First-principles data

Q: What does DFT (PBEsol) give for MgHfCoGa in F-43m (lattice fixed to that of MgHfRhGa)?
A: The lowest q = 0 optical phonon frequency ν_opt (minus sign if imaginary) is 94.53 cm^-1.

Task: estimate the SG4 result for Ba2Cu2Cd2S5 in C2/m.
Answer: formation energy from the elements -1.02 eV/atom

Task: estimate the r2SCAN meta-GGA result for TaTiHf2Nb2Si4 in P2/m.
Answer: electronic DOS in a window of about ±0.4 eV centered on the Fermi energy 0.356 states/eV per atom, highest zone-center phonon frequency of the computed cell 477.1 cm^-1 and energy of mixing ΔE_mix (reference states: TaTiNb4Si4 and TaTiHf4Si4, both in space group P4/m) -6.910 meV/atom

Q: What does DFT (PBEsol) give for Cd2PbSTe2 in P3m1?
A: The formation energy from the elements is -0.32 eV/atom.

Q: What does r2SCAN-L give for Ti3Mo2Pd in P4/mmm (remark: doubtful: it includes the strain energy of another functional's geometry)?
A: The formation energy from the elements is -0.27 eV/atom.

Q: What does HSE06+D3(BJ) give for ScHBrI in R3m?
A: The calculated bandgap energy is 3.06 eV.

Q: What does DFT (PBEsol) give for ordered CdS0.25Se0.25Te0.5 in P-42m (remark: doubtful)?
A: The directionally averaged lattice thermal conductivity κ_L at 300 K is 3.784 W/m-K, the κ_L perpendicular to c at 300 K is 3.894 W/m-K, the c-axis phonon thermal conductivity κ_ph at T = 300 K is 3.566 W/m-K and the κ_l,avg (300 K, no isotope scattering) is 3.829 W/m-K.

Task: estimate the r2SCAN meta-GGA result for Ga3N2As in P3m1.
Answer: electronic DOS in a window of about ±0.4 eV centered on the Fermi energy 0.080 states/eV per atom

Task: estimate the DFT (PBEsol) result for CuPdAs in P4/nmm.
Answer: formation energy from the elements -0.15 eV/atom

Task: estimate the HSE06 hybrid DFT result for GaAl2N2As in P2_1.
Answer: calculated minimum direct band gap 3.252 eV

Q: What does r2SCAN+rVV10 give for La2FeAlO6 in I4/m (remark: not the ground state)?
A: The formation energy from the elements is -3.25 eV/atom.

Q: What does evGW@r2SCAN give for GaAlBP3 in Imm2?
A: The calculated bandgap energy is 1.72 eV.

Q: What does PET-OMAD-S (machine-learned potential) give for SnGe5SiC in Pm?
A: The mean atomic volume is 20.4 Å^3/atom.

Q: What does PET-OMAD-S (machine-learned potential) give for Li3Tl in Fm-3m (4.5 GPa) (remark: without LO-TO splitting)?
A: The highest phonon wavenumber at q = 0 (without LO–TO splitting) is 399 cm^-1.

Task: estimate the r2SCAN meta-GGA result for ordered Sn0.25Si0.25Ge0.5 in R3m.
Answer: mean atomic volume 24.9 Å^3/atom

Task: estimate the DFT (PBEsol) result for ordered PdTe0.75Se1.25 in P3m1.
Answer: mean atomic volume 20.9 Å^3/atom

Q: What does DFT (PBEsol) give for In3AlP3Bi in Cm?
A: The mean atomic volume is 26.6 Å^3/atom.

Q: What does RS-DDH give for N2S3O2 in C2/c (8 GPa)?
A: The calculated bandgap energy is 1.87 eV.

Task: estimate the HSE06 hybrid DFT result for CaZn2P2 in P-3m1 (uniaxial strain ∥ [11-20]: +3%).
Answer: calculated minimum direct band gap 1.680 eV

Q: What does r2SCAN meta-GGA give for PbZn3TeSe2S in Pm?
A: The mean atomic volume is 26.1 Å^3/atom.

Task: estimate the DD-r2SCANH result for CdPbF6 in R-3.
Answer: calculated bandgap energy 6.92 eV

Q: What does TASK give for ordered Mg0.5Zn0.5S in P3m1 (uniaxial strain ∥ [1-100]: +1%)?
A: The calculated minimum direct band gap is 4.114 eV.

Task: estimate the DFT-LDA result for KNa2BiBr6 in R3 (+0.8% biaxial strain in the (0001) plane).
Answer: calculated bandgap energy 3.36 eV

Task: estimate the r2SCAN meta-GGA result for ordered Sn0.5Si0.5O2 in Cmmm (uniaxial strain ∥ [001]: -1%) (remark: without LO-TO splitting).
Answer: highest phonon wavenumber at q = 0 (without LO–TO splitting) 862 cm^-1

Task: estimate the HSE06 hybrid DFT result for RhPt3 in Pm-3m.
Answer: electronic DOS in a window of about ±0.2 eV centered on the Fermi energy 1.308 states/eV per atom

Task: estimate the HSE06+D3(BJ) result for La2GaSbTe6 in Cm (remark: doubtful: this method may have relaxed the cell to another structure than the given one).
Answer: calculated minimum direct band gap 1.125 eV

Task: estimate the r2SCAN meta-GGA result for Zr2TiCu in P4/mmm (+3% biaxial strain in the (100) plane).
Answer: mean atomic volume 19.4 Å^3/atom

Task: estimate the AM05 result for Ba3SrNb2O9 in P-3m1.
Answer: formation energy from the elements -2.88 eV/atom

Q: What does PET-OMAD-S (machine-learned potential) give for Na2CuSiS2Se2 in Fmm2?
A: The mean atomic volume is 23.2 Å^3/atom.

Q: What does SCAN give for BaAgO2 in Cmmm (on the lattice of SrAgO2)?
A: The electronic DOS in a window of about ±0.2 eV centered on the Fermi energy is 0.359 states/eV per atom.

Task: estimate the r2SCAN+SOC result for Ag7Sn in Fm-3m ((111) in-plane biaxial strain of +1.5%).
Answer: electronic DOS in a window of about ±0.2 eV centered on the Fermi energy 0.250 states/eV per atom, strain energy 4.185 meV/atom and average in-plane stress (tensile positive) 2.400 GPa

Task: estimate the r2SCAN+D3(BJ) result for Rh3P3I4Cl2 in Cm.
Answer: mass density 5.620 g/cm³, average nearest-neighbor distance ⟨d_NN⟩ 2.384 Å, lattice parameter a 6.293 Å, unit-cell parameter b 10.92 Å, unit-cell edge length c 8.438 Å and cell angle beta (conventional cell) 93.03 °